Simulation summary

WC predicts that Zn$_2$InPN$_4$ [Pmn2$_1$, no. 31] (remark: doubtful: it includes the strain energy of another functional's geometry) has a formation energy of -0.54 eV atom⁻¹.

DFT-r2SCAN predicts that RhPtZnSn [Pmmm, no. 47] has a formation energy of -0.46 eV atom⁻¹.

DFT-PBEsol predicts that Ti$_2$VBi [P4/mmm, no. 123] has a formation energy of -0.08 eV atom⁻¹.

DFT (LDA) gives Sn4Se3S3 [P2/m] a formation energy of -0.41 eV atom⁻¹.

r2SCAN+SOC gives Zr$_4$PdAu [I422, no. 97] a formation energy of -0.48 eV atom⁻¹.

DFT-HSE06 gives ScLu$_2$AlO$_6$ [C2/m, no. 12] a formation energy of -3.51 eV atom⁻¹.

DFT-HSE06 gives VWSe$_2$Te$_2$ [P3m1, no. 156] (remark: doubtful: it includes the strain energy of another functional's geometry) a formation energy of -0.50 eV atom⁻¹.

rev-vdW-DF2 predicts that Mo$_2$GaC [R3m, no. 160] has a formation energy of -0.16 eV atom⁻¹.